DFT results

[r²SCAN] cubic Y2O3 (space group Ia-3), N_O–F_O pair, in the q = 0 charge state (remark: such values missed their lab check, which had only other elements): yttrium 3d initial-state core-level shift (CLS) in binding energy with respect to the pristine crystal, for the one atom with the lower value among 2 inequivalent types 1.8 Å from the center of the defect = -0.19 eV, Y 3d BE(defective) − BE(pristine), initial state only, single atom, higher-valued of 2 kinds of site at 1.8 Å from the defect centre = -0.12 eV, initial-state Y 3d core-level shift ΔEB with respect to the perfect crystal for the atom at 3.2 Å from the defect centre = 0.23 eV, yttrium 3d initial-state core-level shift (CLS) in binding energy with respect to the pristine crystal, for the one atom with the lower value among 2 inequivalent types 3.3 Å from the center of the defect = -0.40 eV, Y 3d BE(defective) − BE(pristine), initial state only, single atom, higher-valued of 2 kinds of site at 3.3 Å from the defect centre = 0.26 eV, initial-state Y 3d core-level shift ΔEB with respect to the perfect crystal for the atom at 3.4 Å from the defect centre = -0.35 eV